First-principles data

Task: estimate the optB86b-vdW result for Sb substituting for Pb (site 2 of 3) in Pb4SeTe3 [Pmmm] (1 in 16) (remark: doubtful: it includes the strain energy of another functional's geometry).
Answer: substitution energy E_sub 1.02 eV

Task: estimate the PBEsol result for the (110) face of In5Sn6 [C2/m] (slab thickness = 10.8 Å).
Answer: E_surf 0.43 J/m2

Q: What does rVV10 give for the (11-20) face of CaAuSb [P63mc] (slab thickness = 4.6 Å) (remark: doubtful: it includes the strain energy of another functional's geometry)?
A: The E_surf is 0.83 J/m2.

Q: What does PBEsol give for the (100) face of Ru2Rh3Pt4 [C2/m] (slab thickness = 16.4 Å)?
A: The DOS within ~0.2 eV of EF is 1.402 states/eV per atom.

Q: What does r2SCAN give for the (100) face of TiNbSi4 [C2/m] (slab thickness = 13.6 Å)?
A: The work function is 4.33 eV.

Q: What does HSE06 give for the (100) face of BaZnO2 [Pna21] (slab thickness = 12.6 Å)?
A: The electron affinity is 0.71 eV.

Q: What does PET-MAD-S 1.6 (machine-learned potential) give for a neutral Mo vacancy (14-fold site) in Zr2Mo3Si4 [P21/c] (36-atom cell, from the pure elements)?
A: The E_form is 2.33 eV.

Task: estimate the mBEEF result for a neutral Ru vacancy (site 1 of 2) in TiRu3O8 [P2/m] (48-atom cell).
Answer: DOS within ~0.4 eV of EF 0.492 states/eV per atom

Task: estimate the PET-MAD-S 1.6 (machine-learned potential) result for Sc5ZrSb6 [C2/m] (remark: without LO-TO splitting).
Answer: top zone-centre optical mode 224 cm⁻¹

Task: estimate the BEEF-vdW result for the (100) face of Sc2Ni6Si [C2/m] (slab thickness = 8.3 Å).
Answer: DOS within ~0.2 eV of EF 0.685 states/eV per atom

Task: estimate the r2SCAN result for LaBrI2 [P21/m].
Answer: unit cell dimension a 8.326 Å, b-axis lattice constant 4.622 Å and lattice parameter c 8.613 Å

Q: What does WC give for a (0001) film of Pt3Zn2 (about 11 Å thick ({111} on the underlying cubic axes), with Ir for the outermost Pt)?
A: The DOS within ~0.2 eV of EF is 0.811 states/eV per atom.

Q: What does r2SCAN give for O substituting for B in tetragonal Fe2B [I4/mcm] (12.5% O)?
A: The DOS within ~0.4 eV of EF is 0.492 states/eV per atom, the DOS spin polarization near EF is -35.70 %, the M_tot per cell is 39.43 μ_B and the maximum site-projected spin moment is 2.791 μ_B.

Task: estimate the PBEsol+DMFT result for CuAg3Bi2O8 [P-1].
Answer: computed E_gap 0.41 eV

Q: What does r2SCAN+rVV10 give for the (11-20) surface of SrAl [R-3m] (6.7 Å film)?
A: The work function is 3.17 eV.

Q: What does HSE06 give for ordered MgS0.8Se0.2 [I4/mmm]?
A: The unit cell dimension a is 3.716 Å, the lattice parameter c is 26.23 Å, the mass density is 3.014 g/cm³, the ⟨dNN⟩ is 2.581 Å and the closest atom–atom distance is 2.557 Å.

Q: What does PBEsol give for the (11-20) surface of GaAlAs2 [P-3m1] (11.2 Å film)?
A: The DOS within ~0.2 eV of EF is 0.311 states/eV per atom.

Q: What does SevenNet-l3i5 (machine-learned potential) give for cobalt incorporated on the platinum sublattice (4-fold site) in Pt2Si [P31m] (1 out of 18)?
A: The substitution energy E_sub is -0.03 eV.

Q: What does PET-OMat-S (machine-learned potential) give for In5NP3As [R3m] (remark: without LO-TO splitting)?
A: The top zone-centre optical mode is 482 cm⁻¹.

Task: estimate the HISS result for a neutral Ca-on-Sb antisite (3-fold site) in CaSb3 [C2/m] (32-atom cell).
Answer: DOS within ~0.4 eV of EF 0.155 states/eV per atom

Q: What does r2SCAN give for a neutral As-on-Ga antisite (next to 2 As and 2 Sb) in Ga2Al2AsSb3 [Pmm2] (32-atom cell, from the pure elements)?
A: The E_form is 1.57 eV.

Q: What does EAM (force field) give for bcc Mo?
A: The arithmetic mean of the Voigt and Reuss shear moduli is 123.7 GPa, the Hill Young's modulus EH is 320.4 GPa, the elastic stiffness c11 is 449.4 GPa, the elastic stiffness c12 is 167.1 GPa, the elastic stiffness c44 is 113.2 GPa and the isotropic Poisson ratio (VRH) is 0.295.
Measurements on it find a shear modulus of 120 GPa (bcc), a Young's modulus of 317 GPa (polycrystal, as-rolled), a C11 of 463.7 GPa (bcc, 298 K), a C12 of 176 GPa (bcc), a C44 of 109 GPa (bcc, single crystal, 300 K) and a Poisson's ratio of 0.293 (fiber).

Q: What does r2SCAN give for the (010) face of Ba2SiO4 [P21/m] (slab thickness = 14.2 Å)?
A: The electron affinity is 1.29 eV.

Task: estimate the r2SCAN result for selenium incorporated on the sulfur sublattice in NbS [P-6m2] (3.7% Se substitution).
Answer: unit cell dimension a 3.306 Å, lattice parameter c 3.320 Å, mean dopant–neighbour distance over the 6 closest atoms 2.595 Å and per-atom volume change ΔV/V0 0.515 %

Task: estimate the r2SCAN result for the (100) surface of Sc3Se2S [Immm] (3.7 Å film).
Answer: work function 3.19 eV

Q: What does HSE06 give for the (101) face of Mg5Au3 [I4/mcm] (slab thickness = 11.9 Å) (remark: doubtful: it includes the strain energy of another functional's geometry)?
A: The E_surf is 0.95 J/m2.

Task: estimate the r2SCAN result for silver incorporated on the aluminum sublattice (site 3 of 3) in RuAl6 [Cmcm] (1 out of 24).
Answer: DOS within ~0.4 eV of EF 0.252 states/eV per atom

Q: What does r2SCAN+rVV10 give for the (100) surface of BaCoO3 [Cmcm] (5.7 Å film)?
A: The maximum site-projected spin moment is 2.001 μ_B.

Q: What does r2SCAN give for tin incorporated on the aluminum sublattice in CdAlAsSe [R3m] (1 out of 7)?
A: The unit cell dimension a is 4.172 Å, the lattice parameter c is 20.81 Å, the mean dopant–neighbour distance over the 4 closest atoms is 2.723 Å and the per-atom volume change ΔV/V0 is 2.881 %.

Q: What does sX-LDA give for Mg3La [P63/mmc]?
A: The DOS within ~0.2 eV of EF is 0.898 states/eV per atom.

Q: What does optPBE-vdW give for a neutral boron vacancy defect in MgB2F8 [C2/m] (33 atoms/cell)?
A: The M_tot per cell is 1 μ_B and the maximum site-projected spin moment is 0.453 μ_B.

Task: estimate the PBEsol result for Co5Ga6 [Immm].
Answer: lowest optical-branch frequency at the BZ center (negative for an imaginary mode) 103.0 cm⁻¹